DFT results

compound  case  functional  remark  Pb site-projected magnetic moment inside the PAW augmentation sphere, defect charge 0 [μB]
cuprite cuprous oxide  Pb(Cu)  r2SCAN meta-GGA  the spin is unsure; this charge state isn't settled  0.13